PET-OMAD-S (machine-learned potential) gives titanium gold zinc carbide (Ti4AuZnC2) [P-6m2] a formation enthalpy of -0.68 eV atom⁻¹.